dissociative ionization of gaseous MnOBr into MnO + Br⁺ + 2 e⁻ by electron impact by B2GP-PLYP-D3(BJ)//ωB97X-D3(BJ) (remark: not checked against measurements) -> 0 K thermochemical threshold energy 15.06 eV
dissociative ionization of gaseous HfOBr2 into HfOBr + Br⁺ + 2 e⁻ by electron impact by B2GP-PLYP-D3(BJ)//ωB97X-D3(BJ) (remark: not checked against measurements) -> 0 K thermochemical threshold energy 16.01 eV
monoclinic HfO2 (space group P21/c), Zr on Hf's site, net spin 0 μB at charge 0 and 1 μB at charge -1 by r²SCAN (remark: one charge would lose its carrier to a band; this method missed its lab check) -> (0/-1) CTL above the VBM 4.71 eV, (0/-1) CTL below the CBM -0.13 eV
Mo(NMe2)4 adsorbed on bare W(110), coverage 0.88 per nm², intact by rev-vdW-DF2 (remark: the same calculation in r2SCAN+rVV10 missed its lab check; partly dissociated, with a bond stretched by over 18%; at best metastable, as a reacted form is lower in r2SCAN+rVV10) -> adsorption energy E_ads (negative = exothermic) -4.34 eV